First-principles data

LaPtAuZn2 (space group P4/nmm) | r2SCAN | near-Fermi-level density of states (DOS, window half-width ≈ 0.4 eV) 0.554 states/eV per atom
Y3PTe2 (space group P-3m1) | revTPSS | near-Fermi-level density of states (DOS, window half-width ≈ 0.4 eV) 0.468 states/eV per atom
NbCuNi (space group Imma), 1 + 1 superlattice | r2SCAN | near-Fermi-level density of states (DOS, window half-width ≈ 0.4 eV) 1.314 states/eV per atom
TiMoS2TeSe (space group P3m1), 2 + 2 superlattice | LDA | near-Fermi-level density of states (DOS, window half-width ≈ 0.4 eV) 0.435 states/eV per atom
La2Ni2Sn2SiGe (space group Amm2), 1 + 1 superlattice | LDA | near-Fermi-level density of states (DOS, window half-width ≈ 0.4 eV) 0.429 states/eV per atom
La4Pd4CuAg (space group Pmmm), 1 + 1 superlattice | r2SCAN | near-Fermi-level density of states (DOS, window half-width ≈ 0.4 eV) 0.687 states/eV per atom
Mg2RuIrZn2 (space group Cm), 2 + 2 superlattice | r2SCAN | near-Fermi-level density of states (DOS, window half-width ≈ 0.4 eV) 0.431 states/eV per atom | spin polarisation near the Fermi level -21.55 % | highest spin magnetic moment among all atomic sites 0.784 μB
AgCu6In (space group P-6m2) | LDA (remark: doubtful: the k-mesh, or the interpolation on it, may be too coarse) | near-Fermi-level density of states (DOS, window half-width ≈ 0.4 eV) 0.259 states/eV per atom
CuCo2Sn (space group P4/mmm) | r2SCAN (remark: doubtful: it relaxed to a cell whose proportions differ from the given one's by over 8%) | near-Fermi-level density of states (DOS, window half-width ≈ 0.4 eV) 0.628 states/eV per atom | spin polarisation near the Fermi level -44.81 % | G_Hill 61.65 GPa | Hill-averaged Young's modulus 161.5 GPa | elastic tensor component C11 204.1 GPa | elastic tensor component C12 155.5 GPa
Sc4Ir2CoNi (space group R-3m), 2 + 2 superlattice | r2SCAN | near-Fermi-level density of states (DOS, window half-width ≈ 0.4 eV) 0.485 states/eV per atom
Nb2Co4AlGa (space group P4/mmm), 1 + 1 superlattice | SCAN | near-Fermi-level density of states (DOS, window half-width ≈ 0.4 eV) 0.296 states/eV per atom | spin polarisation near the Fermi level 49.46 % | highest spin magnetic moment among all atomic sites 1.191 μB
Hf2CuPd (space group P21/m), 4 + 4 superlattice | MVS | near-Fermi-level density of states (DOS, window half-width ≈ 0.4 eV) 0.528 states/eV per atom
Ti4MnCr (space group Cmmm), 1 + 1 superlattice | AM05 | near-Fermi-level density of states (DOS, window half-width ≈ 0.4 eV) 1.531 states/eV per atom
Hf2Zr2RuRh3 (space group Amm2), 1 + 1 superlattice | LDA | near-Fermi-level density of states (DOS, window half-width ≈ 0.4 eV) 0.491 states/eV per atom
MoCo3Ni4 (space group I4/mmm) | PBEsol | near-Fermi-level density of states (DOS, window half-width ≈ 0.4 eV) 1.193 states/eV per atom | spin polarisation near the Fermi level -33.82 % | highest spin magnetic moment among all atomic sites 1.673 μB
hcp In | vdW-DF3-opt1 | near-Fermi-level density of states (DOS, window half-width ≈ 0.4 eV) 0.472 states/eV per atom
Pt2AuIn (space group I4/mmm) | r2SCAN | near-Fermi-level density of states (DOS, window half-width ≈ 0.4 eV) 0.280 states/eV per atom
MoRuCo (space group P63/mmc) | PBEsol (remark: doubtful: the average over energy may be far from the value at the Fermi level itself, and can even change the other way) | near-Fermi-level density of states (DOS, window half-width ≈ 0.4 eV) 0.757 states/eV per atom
SrNiPdGaSi (space group P4/nmm), 1 + 1 superlattice | PBEsol | near-Fermi-level density of states (DOS, window half-width ≈ 0.4 eV) 0.572 states/eV per atom
BaZrAs2 (space group P63/mmc) | r2SCAN | near-Fermi-level density of states (DOS, window half-width ≈ 0.4 eV) 0.174 states/eV per atom
Y4Zn2MgAl (space group P4/mmm), 1 + 1 superlattice | mBEEF | near-Fermi-level density of states (DOS, window half-width ≈ 0.4 eV) 0.687 states/eV per atom
AgCuAuI4 (space group I-4) | PBEsol | near-Fermi-level density of states (DOS, window half-width ≈ 0.4 eV) 0.653 states/eV per atom
In4HgSeTeS (space group P2/m), 3 + 3 superlattice | PBEsol | near-Fermi-level density of states (DOS, window half-width ≈ 0.4 eV) 0.359 states/eV per atom
Ti2Sn (space group P63/mmc) | TPSS | near-Fermi-level density of states (DOS, window half-width ≈ 0.4 eV) 0.914 states/eV per atom
Hf2Zr4Pt3Rh3 (space group Pmmn), 2 + 2 superlattice | r2SCAN | near-Fermi-level density of states (DOS, window half-width ≈ 0.4 eV) 0.469 states/eV per atom
AgBi (space group Pmma) | PBEsol | near-Fermi-level density of states (DOS, window half-width ≈ 0.4 eV) 0.390 states/eV per atom
TaNbNi3 (space group P4mm), 1 + 1 superlattice | revTPSS | near-Fermi-level density of states (DOS, window half-width ≈ 0.4 eV) 0.599 states/eV per atom
KDyO2 (space group R-3m) | PBEsol+SOC (remark: doubtful) | near-Fermi-level density of states (DOS, window half-width ≈ 0.4 eV) 1.173 states/eV per atom
InCrFBrCl (space group Pmmm), 3 + 3 superlattice | r2SCAN | near-Fermi-level density of states (DOS, window half-width ≈ 0.4 eV) 0.148 states/eV per atom | spin polarisation near the Fermi level 99.88 % | highest spin magnetic moment among all atomic sites 3.777 μB
Ti4SnSb (space group P-6m2), 1 + 1 superlattice | AM05 | near-Fermi-level density of states (DOS, window half-width ≈ 0.4 eV) 1.090 states/eV per atom
B2 RuSi | rSCAN | near-Fermi-level density of states (DOS, window half-width ≈ 0.4 eV) 0.138 states/eV per atom
Nb2Ru4TiAl (space group P4/mmm), 1 + 1 superlattice | HSE06 (remark: doubtful: the average over energy may be far from the value at the Fermi level itself, and can even change the other way) | near-Fermi-level density of states (DOS, window half-width ≈ 0.4 eV) 0.371 states/eV per atom